Q: What does HSE06 ΔSCF give for a Si atom (bonded to 3 O at 1.64 to 1.65 Å and 1 Si at 2.43 Å; 1.3 Å into the amorphous SiO2 from the interface) in a stack of SiO2 on Si(001) under 1.5% biaxial tension (remark: atoms' shifts narrowly missed their lab check; one small model of the interface; the frozen core made Si's shifts 12% too large in test molecules; includes this model's interface dipole)?
A: The silicon 2p binding energy minus its average over the interior of the Si layer is 3.13 eV.